First-principles data

Ga4AlSb5 in Cm
functional: PET-MAD-S 1.6 (machine-learned potential)
Hill shear modulus: 27.62 GPa
E_Hill: 69.76 GPa
Poisson's ratio (Hill): 0.263
Vickers hardness predicted by an empirical model: 4.170 GPa
speed of sound (longitudinal, polycrystalline): 4.052 km/s
polycrystalline transverse sound velocity: 2.297 km/s